At the r2SCAN+rVV10 level, Sn(110) grown on cubic HfO₂(111) (remark: this method failed a lab check: work of separation) shows a work of separation (WoS) of 0.42 J m⁻².